Calculated properties

formula, case, functional, remark, result
rearranged configuration of F- and NH-bearing amorphous Si3N4, "one impact of a neutral 50 eV Ar atom, incident at 55° from the normal, on a line that passes 0.90 Å from H 0.7 Å above the top and 0.89 Å from N at the top, slab at 0 K, depths below the host's highest atom, negative above it", r2SCAN molecular dynamics, "one trajectory, not a mean; a learned potential made the glass", kinetic energy of the projectile (at 0.8 fs) 50.04 eV; kinetic energy of the projectile (at 5 fs) 50.02 eV; kinetic energy of the projectile (at 9.2 fs) 49.85 eV; kinetic energy of the projectile (at 13.4 fs) 48.61 eV; kinetic energy of the projectile (at 17.7 fs) 42.38 eV; kinetic energy of the projectile (at 21.9 fs) 30.42 eV
restructured form of amorphous SiO2 with F, "one impact of a neutral 25 eV Kr atom, incident along the normal, aimed at a point 0.1 Å from the highest Si atom, on a line that passes 0.89 Å from F 0.8 Å above the top and 0.10 Å from Si 0.4 Å below the top, slab at 0 K, depths below the host's highest atom, negative above it", r2SCAN molecular dynamics, "the total energy wasn't well conserved; one trajectory, not a mean; a learned potential made the glass", kinetic energy of the projectile (at 1.3 fs) 25.01 eV; kinetic energy of the projectile (at 9.8 fs) 24.87 eV; kinetic energy of the projectile (at 18.5 fs) 23.50 eV; kinetic energy of the projectile (at 27.7 fs) 17.56 eV; kinetic energy of the projectile (at 39.6 fs) 10.91 eV; kinetic energy of the projectile (at 50.5 fs) 4.67 eV